Simulation summary

## CaSe2 (C2/c)
AFQMC results
cohesive energy of the solid: 3.798 eV per atom

## Mg3NSb (Pm-3m)
AFQMC results
cohesive energy of the solid: 3.261 eV per atom

## pyrite-type SiN2
AFQMC results
cohesive energy of the solid: 5.488 eV per atom

## KBrF2 (C2/m)
AFQMC results
cohesive energy of the solid: 2.816 eV per atom

## LiBSe2 (I-42d)
AFQMC results
cohesive energy of the solid: 3.923 eV per atom

## Cl (R-3m)
AFQMC results
cohesive energy of the solid: 1.460 eV per atom
measured: Cl (solid, Cmce): cohesive energy = 1.4 eV per atom (0 K)

## InAlBP3 (Cm)
AFQMC results
cohesive energy of the solid: 4.138 eV per atom

## NiAs-type magnesium telluride (P63/mmc)
AFQMC results
cohesive energy of the solid: 3.033 eV per atom
measured: MgTe (phase not stated): cohesive energy = 132 kcal/mol (four-coordinate structure)

## Mg2AsN3 (Cmc21)
AFQMC results
cohesive energy of the solid: 4.145 eV per atom

## AgAlS2 (R-3m)
AFQMC results
cohesive energy of the solid: 4.006 eV per atom

## MgP2O6 (magnesium metaphosphate) (C2/m)
AFQMC results
cohesive energy of the solid: 5.140 eV per atom

## SiO2 (silicon dioxide) (Pna21)
AFQMC results
cohesive energy of the solid: 6.459 eV per atom
measured: SiO2 (phase not stated): cohesive energy = 1864.9 kJ/mol (standard enthalpy of atomization)